monoclinic C10H12IN5O3 (P2_1, no. 4) | r2SCAN+rVV10 | electrons per atom (filled shells, N 2p): 3.5 | band centre from the valence band top (filled shells, N 2p): -4.57 eV | electrons per atom (filled shells, I 5p): 4.8 | band centre from the valence band top (filled shells, I 5p): -1.81 eV
Li3HfV2Se6 (C2/m) | r²SCAN | distance to the next valence band of its spin: 0.01 eV
MnRu6Si5 (Cmmm) | r²SCAN | states at the Fermi level per eV per atom of its element (Mn 3d): 0.48 | states at the Fermi level per eV per atom of its element (Ru 4d): 0.26 | states at the Fermi level per eV per atom of its element (Si 3p): 0.077
orthorhombic Ti3Nb2Sn (Cmmm, no. 65) | r²SCAN | mean Bader basin volume (Ti): 12.5 Å³ | mean Bader basin volume (Nb): 21.8 Å³ | mean Bader basin volume (Sn): 25.9 Å³